Calculated properties

B32ILi6Na2Ti12 (space group R-3m) was studied in DFT-r2SCAN, where its magnetic moment equals 0.00 μB per atom.